Calculated properties

VO⁻ formation by electron attachment to gas-phase VO₂ with loss of a neutral oxygen atom was studied in PBE0-D3(BJ)//ωB97X-D3(BJ) (remark: not checked against measurements), where its thermochemical threshold energy at 0 K equals 4.24 eV.